Computed values

| Compound | Space group | Case | experiment | Theory | Remark | Result |
|---|---|---|---|---|---|---|
| rock salt GaN with Be on 4.17% of the cation sites and Hf on 4.17% of the cation sites | - | stress-free, one quasi-random Ga44Be2Hf2N48 cell | - | r2SCAN meta-GGA | not checked against measurements | unit-cell parameter a 4.238 Å |
| Mg-doped rutile TiO2 with 1 Mg replacing Ti and 1 O vacancy per 8 formula units | - | most stable configuration found, (110)-oriented film coherently strained on RuO2, P1 symmetry, ideal rutile axes with a ≤ b | - | DFT (PBEsol) | not checked against measurements; for one orientation of the dopants; the film keeps a shear from its dopants' order | cell parameter a 4.510 Å; length of lattice vector b 4.515 Å; cell parameter along the c axis 3.094 Å |
| ZrO2:Al (Pca2₁, 12.5% cation-site substitution, 3.12% of O sites vacant for charge balance) | - | (001) layer biaxially strained by -2%, one Zr28Al4O62 quasirandom cell, no configurational averaging | - | r2SCAN+rVV10 | not checked against measurements; the polar phase is strongly distorted | unit-cell parameter a 5.138 Å; unit-cell dimension along the b axis 4.926 Å; unit-cell edge c 5.125 Å |
| rs-GaN with 16.7 cation% Mg and 16.7 cation% Sn | - | unstressed, disorder represented by a single Ga32Mg8Sn8N48 quasirandom cell | - | DFT (PBEsol) | not checked against measurements | unit-cell parameter a 4.315 Å |
| anatase TiO2 supercell of 32 formula units with 2 Ti replaced by Al and 1 O vacancy | - | lowest-energy arrangement identified, zero stress, space group C2/m, ideal anatase cell setting with a ≤ b | - | DFT-LDA | not checked against measurements | cell parameter a 3.719 Å; length of lattice vector b 3.764 Å; cell parameter along the c axis 9.491 Å; V_cell/Z 33.22 Å³; largest deviation of α, β or γ from 90° 0.3 degrees |
| polar orthorhombic (Pca21) HfO2 with Ca on 6.25% of the cation sites and Nb on 12.5% of the cation sites | - | stress-free, one quasi-random Hf26Nb4Ca2O64 cell | - | r2SCAN meta-GGA | not checked against measurements | unit-cell parameter a 5.254 Å; unit-cell dimension along the b axis 5.027 Å; unit-cell edge c 5.078 Å |
| polar orthorhombic (Pca21) Hf0.5Zr0.5O2 with Ga on 3.12% of the cation sites and P on 3.12% of the cation sites | - | stress-free, one quasi-random Hf15Zr15GaPO64 cell | - | r2SCAN+rVV10 | not checked against measurements | unit-cell parameter a 5.265 Å; unit-cell dimension along the b axis 5.035 Å; unit-cell edge c 5.064 Å |
| layered hexagonal (held flat) AlN with Dy on 25% of the cation sites | - | stress-free, one quasi-random Al36Dy12N48 cell | - | r2SCAN+rVV10 | not checked against measurements | unit-cell parameter a 3.453 Å; unit-cell edge c 4.490 Å |
| layered hexagonal (held flat) GaN with Be on 12.5% of the cation sites and Si on 12.5% of the cation sites | - | stress-free, one quasi-random Ga36Be6Si6N48 cell | - | DFT-LDA | not checked against measurements | unit-cell parameter a 3.193 Å; unit-cell edge c 4.633 Å |
| WS2 | P6_3/mmc, #194 | polytype 2H | - | r2SCAN+rVV10 | - | a-axis lattice constant 3.170 Å; unit-cell edge length c 12.481 Å |
| planar-constrained layered-hexagonal ZnO:S (S on 2.08% of anion sites) | - | Zn48O47S supercell, cell shape and volume relaxed to zero stress | - | DFT (PBEsol) | not checked against measurements | unit-cell parameter a 3.419 Å; unit-cell edge c 4.521 Å |
| layered hexagonal GaN co-doped with 12.5 cat% Li and 25 cat% Ti, held flat | - | unstressed, disorder represented by a single Ga30Ti12Li6N48 quasirandom cell | - | r2SCAN+rVV10 | not checked against measurements | unit-cell parameter a 3.367 Å; unit-cell edge c 4.482 Å |
| cerium-doped wurtzite ZnO (2.08% of the cation sites) with 2.08% compensating cation vacancies | - | unstressed, disorder represented by a single Zn46CeO48 quasirandom cell | - | DFT (PBEsol) | not checked against measurements | unit-cell parameter a 3.225 Å; unit-cell edge c 5.236 Å |
| chromium-doped GaN, hexagonal BN-like polymorph with planarity enforced, 25% cation-site doping | - | unstressed, disorder represented by a single Ga36Cr12N48 quasirandom cell | - | r2SCAN+rVV10 | not checked against measurements; an electronic state is unsure | unit-cell parameter a 3.365 Å; unit-cell edge c 4.448 Å |
| rs-Al0.67Sc0.33N with 8.33 cation% Ca and 8.33 cation% Si | - | unstressed, disorder represented by a single Al24Sc16Si4Ca4N48 quasirandom cell | - | r2SCAN meta-GGA | not checked against measurements | unit-cell parameter a 4.294 Å |
| perovskite (CaTiO3)_8 cell with Zn occupying 1 and Nb occupying 2 of the Ti positions | - | most stable configuration found, fully relaxed, P1 symmetry, pseudocubic a ≤ b ≤ c | - | r2SCAN+rVV10 | not checked against measurements | cell parameter a 3.832 Å; length of lattice vector b 3.845 Å; cell parameter along the c axis 3.860 Å; V_cell/Z 56.87 Å³; average cation–anion–cation bond angle between linked octahedra 152.0 degrees; largest deviation of α, β or γ from 90° 1.4 degrees |
| VSi2 | P6222 | C40 structure | a = 4.562 Å (hexagonal) | DFT (PBEsol) | - | a-axis lattice constant 4.525 Å; unit-cell edge length c 6.324 Å |
| ZB AlN containing 4.17% neodymium (cation basis) | - | unstressed, disorder represented by a single Al46Nd2N48 quasirandom cell | - | r2SCAN meta-GGA | not checked against measurements | unit-cell parameter a 4.416 Å |
| oxygen-deficient layered hexagonal ZnO (no buckling allowed) with Li at a cation fraction of 4.17% compensated by vacancies at 2.08% of the oxygen positions | - | unstressed, disorder represented by a single Zn46Li2O47 quasirandom cell | - | DFT-LDA | not checked against measurements | unit-cell parameter a 3.380 Å; unit-cell edge c 4.386 Å |
| B3-type AlN with cation-site occupancies of 4.17% Ga and 4.17% Gd | - | unstressed, disorder represented by a single Al44Ga2Gd2N48 quasirandom cell | - | DFT (PBEsol) | not checked against measurements | unit-cell parameter a 4.419 Å |
| 8-formula-unit BaTiO3 perovskite supercell with 2 Y substituted for Ba and 2 Al for Ti | - | monoclinic Cm, one special quasirandom structure, stress-free, pseudocubic axes a ≤ b ≤ c | - | DFT (PBEsol) | not checked against measurements; its symmetry isn't settled | cell parameter a 3.896 Å; length of lattice vector b 3.896 Å; cell parameter along the c axis 3.992 Å; V_cell/Z 60.60 Å³; average cation–anion–cation bond angle between linked octahedra 171.8 degrees; largest deviation of α, β or γ from 90° 0.3 degrees |
| B3-type Al0.67Sc0.33N with cation-site occupancies of 8.33% Zn and 8.33% Ti | - | unstressed, disorder represented by a single Al24Sc16Ti4Zn4N48 quasirandom cell | - | DFT-LDA | not checked against measurements | unit-cell parameter a 4.525 Å |
| layered hexagonal AlN co-doped with 4.17 cat% Be and 4.17 cat% Zr, held flat | - | unstressed, disorder represented by a single Al44Be2Zr2N48 quasirandom cell | - | r2SCAN meta-GGA | not checked against measurements | unit-cell parameter a 3.299 Å; unit-cell edge c 4.192 Å |
| polar orthorhombic (Pca21) HfO2 with Y on 6.25% of the cation sites and W on 3.12% of the cation sites | - | stress-free, one quasi-random Hf29Y2WO64 cell | - | r2SCAN+rVV10 | not checked against measurements | unit-cell parameter a 5.244 Å; unit-cell dimension along the b axis 5.033 Å; unit-cell edge c 5.059 Å |